DFT results

* elementary step HCHO* → CH2* + O* on the Al/Cu-terminated η2-CuAl(001) surface, with cell axes ordered b < c < a: harmonic transition-state theory on optB88-vdW//rev-vdW-DF2 (remark: the same calculation in rev-vdW-DF2 missed its lab check on barriers) log10 of the forward rate constant in s⁻¹ (200 °C) 4.8, log10 of the forward rate constant in s⁻¹ (300 °C) 6.3, log10 of the forward rate constant in s⁻¹ (400 °C) 7.3, log10 of the backward rate constant in s⁻¹ (300 °C, per site at unit coverages) -2.1, log10 of the reaction probability per collision from the gas (300 °C) 0.0